Simulation summary

TaAu intermetallic in P4/mmm | r2SCAN meta-GGA | density ρ: 18.12 g/cc | energy relative to competing phases: 103 meV per atom | crystal binding energy relative to isolated atoms: 5.73 eV/atom | electronic density of states at the Fermi level N(E_F): 0.59 per eV per atom
ScMn4P2 (scandium manganese phosphide) in P42/mnm | r2SCAN meta-GGA | density ρ: 5.73 g/cc | energy relative to competing phases: 40 meV per atom | crystal binding energy relative to isolated atoms: 4.09 eV/atom | electronic density of states at the Fermi level N(E_F): 0.52 per eV per atom
Mg2HgZnSe4 (magnesium mercury zinc selenide) in I-42m | r2SCAN+rVV10 | density ρ: 5.09 g/cc | energy relative to competing phases: 29 meV per atom | crystal binding energy relative to isolated atoms: 3.09 eV/atom
1T-CrSe2 | vdW-DF-cx | density ρ: 6.02 g/cc | energy relative to competing phases: 44 meV per atom | electronic density of states at the Fermi level N(E_F): 0.29 per eV per atom